First-principles data

The recoil ejection of Hf from the surface of amorphous HfO2 with 6.7 OH per nm², then modified (OH replaced by Cl: 3.3 per nm²) (kick along the outward normal to the Hf atom, which has 5 Hf-O and 2 Hf-Cl bonds to the surface and lies 3.39 Å below the highest atom, 1.19 nm² cell at 0 K, one trajectory after a recoil of 15.57 eV, the departing fragment being the kicked atoms with any ligands that hung on them, less any that have broken away) was studied in r2SCAN molecular dynamics (remark: may be off, as the trajectory didn't conserve energy well; a learned potential made the glass), where its KE_⊥ of the departing fragment at 494.31 fs equals 1.63 eV and its KE_⊥ of the departing fragment at 556.88 fs equals 0.61 eV.